DFT results

We ran HSE06 on r2SCAN+rVV10 geometries on a free-standing (110) slab of tetragonal (P42/nmc) HfO2 with 6 cation layers (indexed with a = 3.6 Å, b = 3.6 Å, c = 5.2 Å, coverage of 1 HCl per 26 Å² on each surface) (remark: not checked against measurements; the film left that phase as it relaxed, and what it became depends on the search; sensitive to the arrangement of H; the k-mesh can miss a band edge) and found that its VBM depth below the mean vacuum level of the two faces is 8.38 eV, its Eea averaged over the two sides is 3.21 eV and its calculated VBM–CBM gap (counting any surface states) is 5.16 eV.

We ran one-shot HSE06 on r2SCAN+rVV10 orbitals and geometries on a free-standing (010) film of 6 cation layers cut from polar orthorhombic (Pca21) ZrO2 (polar axis c, in-plane lattice relaxed, with areas as cut, bare) (remark: not checked against measurements; the k-mesh can miss a band edge) and found that its VBM depth below the mean vacuum level of the two faces is 8.18 eV, its Eea averaged over the two sides is 2.96 eV and its calculated VBM–CBM gap (counting any surface states) is 5.23 eV.